According to PBE, SnS2 in Fd-3m (+0.5% biaxial strain in the (001) plane) has a strain energy per atom of 0.242 meV per atom and an average in-plane normal stress (+ tensile, − compressive) of 0.308 GPa.
According to PBE+SOC, CaMgAsI in Pmm2 has a ΔHf of -0.96 eV per atom.
According to r2SCAN, orthorhombic Hf2BiKO6 in Pmm2, orthorhombic (+3% uniaxial strain along [010], other dimensions held) has an average nearest-neighbor distance of 2.157 angstrom, a smallest first-neighbour distance of hafnium of 1.994 angstrom and a maximum distance from Hf to its first-shell neighbors of 2.246 angstrom.
At the MACE-MPA-0 (machine-learned potential) level, MnCuCd2 in P4/mmm shows a bulk modulus of 81 GPa.
According to LDA, tetragonal SnSi4C5 in I-4, tetragonal has a theoretical band-gap energy of 1.60 eV.
According to PET-MAD-S 1.6+D3(BJ) (machine-learned potential), 1T-SnSe2 in P-3m1 has an elastic stiffness constant C44 of 9.77 GPa.
According to MACE-MPA-0 (machine-learned potential), orthorhombic AlInAg2Se4 in Aem2, orthorhombic has an isotropic shear modulus μ (Hill approximation) of 11.76 GPa, an E_VRH of 32.31 GPa, a highest Γ-point phonon frequency of the simulation cell of 366.6 1/cm, an energy relative to the I-4 ordering of 39.68 meV per atom, a Poisson's ratio (Voigt–Reuss–Hill average) of 0.373 and a polycrystalline longitudinal sound velocity of 3.376 km/s.
At the SevenNet-l3i5 (machine-learned potential) level, tetragonal CaLi4N2 in I41/amd, tetragonal shows a cell volume per atom of 13.0 Å^3/atom.
According to MACE-MPA-0 (machine-learned potential), a two-dimensional crystal of SnZrSe4 (on the lattice of ZrSnS4) (remark: without LO-TO splitting) has a highest Γ-point phonon frequency of 228 1/cm.
According to PBE+U, orthorhombic Zn7Au4Gd3 in Immm, orthorhombic has a magnetic moment per atom of 1.57 μB/atom.
At the LDA level, rhombohedral Bi3Ga2In2F3 in R3, rhombohedral shows a density of 7.784 g/cm3, an average nearest-neighbor distance of 2.398 angstrom, a length of lattice vector a of 6.594 angstrom, a lattice parameter c of 17.90 angstrom and a ⟨dNN⟩ (Bi site, 4-fold coordination) of 3.082 angstrom.
At the PBEsol level, rhombohedral SrSiSb in R3, rhombohedral shows a length of lattice vector a of 10.30 angstrom, a lattice parameter c of 11.40 angstrom, a density of 4.521 g/cm3 and an average nearest-neighbor distance of 2.760 angstrom.
At the LAK level, rhombohedral Mg2SeTe in R3m, rhombohedral (remark: doubtful) shows a hole effective mass mh* harmonically averaged over directions of 0.511 m_0.
At the PBE+D3(BJ) level, trigonal SnZrO4 in P-3m1, trigonal (-0.75% biaxial strain in the (0001) plane) shows a perpendicular strain ε⊥ along the (0001) normal of 0.498 %.
According to MACE-MPA-0 (machine-learned potential), Ti4MoN5 in R-3m has a ΔHf of -1.46 eV per atom.
According to PET-OMat-S (machine-learned potential), CuAu-I-type Ga2AsSb (+3% biaxial strain in the (001) plane) (remark: without LO-TO splitting) has a highest Γ-point phonon frequency of 219 1/cm.